First-principles data

Crystal	System	Functional	Remark	Ionization potential [eV]
Bi2SeTe2	sheet, two layers, parallel, Te over Te	MS2	doubtful	5.81